Calculated properties

compound	space group	functional	remark	E_form [eV atom⁻¹]	experiment
intermetallic PdAuSn8	C222	GGA-PBE	-	-0.09	-
ZrSiC2	P3m1	GGA-PBEsol	-	-0.06	-
Ni2Sn	P63/mmc	SevenNet-0 (machine-learned potential)	-	-0.16	-
lithium tantalum oxide (LiTaO3)	R-3c	r²SCAN	-	-2.97	LiTaO3 (hexagonal, R3c): formation enthalpy -1419.2 kJ/mol (298 K)
Cs2SeBr3I3	R3m	SevenNet-l3i5 (machine-learned potential)	-	-0.94	-
Mg6S5Se	P3m1	WC	doubtful: it includes the strain energy of another functional's geometry	-1.40	-
In6AsSb5	Pm	GGA-PBEsol	-	-0.09	-
tungsten molybdenum nitride (WMoN2)	Pmm2	RPBE	-	-0.23	-